1. (110) surface of GaAs, initially bare, with 8.9 chlorine atoms added per square nanometer, recoil ejection of GaCl3 from the surface, outward momentum normal to the surface imparted to the entire GaCl3 moiety, attached via 1 Ga–Cl bond with its Ga lying 1.78 Å beneath the topmost atom, 1.35 nm² simulation cell, 0 K: r²SCAN pre-kick Ga-Cl surface-attachment bond length 2.48 angstrom, average length of the Ga-Cl bonds within the group before the kick 2.14 angstrom, net Bader charge on the group before the kick -0.12 e, Bader partial charge on the recoil gallium atom before it is kicked 1.59 e, mean Bader charge on the bonded Cl neighbors before the kick -0.58 e